When Cs2PbNiBr6 (P-6m2) is calculated with r²SCAN, the ΔH_f is -1.4 eV atom⁻¹.